First-principles data

Calculations on a surface Ru atom (bonded to 6 Al and 4 Ru, and to 2 C of the adsorbate; 0.2 Å above the adsorbate-free surface's top heavy atom) beside intact adsorbed tricarbonyl(1,3-cyclohexadiene)ruthenium on clean RuAl(110) (adsorbed at a surface density of 1.00 × 10¹⁴ per cm²) with r2SCAN ΔSCF on r2SCAN+rVV10 geometries (remark: its lab check passed, but had no case like this) yield a ΔBE(Ru 3d5/2) vs. the substrate peak of 0.58 eV, an initial-state term of ΔE_B(Ru 3d5/2) relative to the substrate line of 0.50 eV and a Ru 3d5/2 XPS shift due to final-state effects, measured from the substrate's own peak of 0.08 eV.